[HSE06 hybrid DFT] Ca3AgAu2PSb2 [Amm2, orthorhombic] (remark: doubtful: it includes the strain energy of another functional's geometry): energy of mixing ΔE_mix (reference states: Ca3Ag3PSb2 and Ca3Au3PSb2, both in space group P-62m) = -2.656 meV per atom